[r2SCAN] chalcopyrite LiInTe2 (I-42d), (100) face (remark: perhaps lowered by a distortion): E_surf = 0.4 J m⁻²
[phonons at Γ and the response to a field (r2SCAN+rVV10)] Ba3Bi2 (Pnma), temperature: 300, bands: hse06, carriers: holes, doping: 19: static dielectric constant εs (AMSET input) = 17.9, effective PO phonon energy ħω_PO = 13 meV
[r2SCAN] Lu2Sc4SiS5 (Cm): hyperbolic bandwidth = 0.00 eV, C*ab = 10, L* value = 56, a* = -6, b* = -9, minimum principal-axis plasma energy ħω_p,min = 4.18 eV
[r2SCAN] YSc2Al9 (P4/mmm): net spin moment = 0.0 μ_B/atom
[HSE06] 4H-SiC (P6_3mc), temperature: 300: HSE06 κph(300 K) along the crystallographic c axis from the Peierls–Boltzmann equation = 366.75 W/(m K); vs measured: thermal conductivity 324 W/(m K) (4H, single crystal, along c, 300 K, semi-insulating)
[r2SCAN] BaGaSi5 (Pnma): cell volume per atom = 21 Å3/atom
[HSE06] Mg4Nb2O9 (P-3c1): calculated VBM–CBM gap = 5.3 eV
[revTPSS] W2CuGa4Al (P-4m2): formation energy from the elements = -0.1 eV/atom